Simulation summary

At the GGA-PBE level, rhombohedral LaScBiAlO$_6$ (space group R3) (remark: doubtful: the cell and its end members may not have kept one structure) shows a formation energy referenced to the R3 phases of Sc$_2$BiAlO$_6$ and La$_2$BiAlO$_6$ of 43.72 meV atom⁻¹.